Simulation summary

orthorhombic ZnCrVO4 [Imma, orthorhombic] was studied in r2SCAN+U shifted to the HSE06 gap, where its lowest photon energy with direct absorption coefficient α_dir ≥ 1 μm⁻¹ equals 2.93 eV, its theoretical absorption edge offset above E_g equals 0.37 eV, its lowest photon energy with direct absorption coefficient α_dir ≥ 10 μm⁻¹ equals 2.97 eV, its α_dir(589 nm) equals 0.00 per μm and its ideal solar cell efficiency η (thickness L = 0.5 μm, direct absorption) equals 4.3 %.